Task: estimate the HSE06 result for a carbon atom occupying an oxygen lattice site (CO) in monoclinic HfO2 [P21/c, #14] (at the O site with 4 Hf neighbors (average distance 2.20 Å), spin moment 1 μB in the -1 charge state and 0 μB in the -2 charge state) (remark: one charge is never the lowest (negative U); the host also self-traps holes; such barriers missed their lab check, and real ones can be far lower).
Answer: Marcus capture barrier (hole capture at charge -2) 1.04 eV

Task: estimate the harmonic transition-state theory on RPBE//rev-vdW-DF2 result for the splitting of cyclo[CH2CH2CH2CHCH2CH2CHCH] into cycloocta-1,5-diene and atomic hydrogen on ruthenium (0001) (all species adsorbed) (cod: 1,5-cyclooctadiene).
Answer: log10 of the forward rate constant in s⁻¹ (200 °C) 7.4, log10 of the forward rate constant in s⁻¹ (300 °C) 8.4, log10 of the forward rate constant in s⁻¹ (400 °C) 9.2 and log10 of the backward rate constant in s⁻¹ (300 °C, per site at unit coverages) 5.7

Q: What does LAK on r2SCAN geometries give for an In atom (with a share of the trapped electrons; neighbours O at 2.13, 2.18, 2.21, 2.22 and 2.62 Å; nearest metal In at 2.93 Å; 2.56 Å from the defect) at interstitial H (charge -1; as a hydroxyl; nearest metals Zn at 2.5 Å, In at 2.6 Å, In at 2.7 Å, Zn at 2.8 Å and In at 2.8 Å) in amorphous indium zinc oxide with an atomic In:Zn ratio of 1:1 (remark: such values missed their lab check, which had only other elements; a learned potential made the glass; it may ionize in a larger cell; metals trap two of the electrons, and in HSE06 such forms are almost never as stable as charge +1; includes a lasting rearrangement of the glass; the sign means little, as η is near 1)?
A: The quadrupole coupling C_Q of ¹¹⁵In is -232 MHz and the field-gradient asymmetry η is 0.92.

Task: estimate the r2SCAN+rVV10 result for the etch step (*O)3Si(CH3) + HF(g) + H2O(g) → (*O)2SiF(CH3) + *OH + H2O(g) (HF breaking the Si-O back bond, with H2O as the proton's relay) on non-crystalline SiO2 carrying 4.1 Si-CH3 moieties per nm² (reaction site: Si, initial bonds to O: 1.62, 1.64 and 1.67 Å, to C: 1.85 Å, bond broken: 1.62 Å, cell area: 1.45 nm²) (remark: one patch of a glass that a learned potential made; one site of one small amorphous model).
Answer: highest occupied level of the slab (before the step, relative to vacuum) -7.25 eV, lowest unoccupied level of the slab (before the step, relative to vacuum) -1.11 eV and change in the cell's outward dipole (at the transition state, from the surface before the step) -0.03 e Å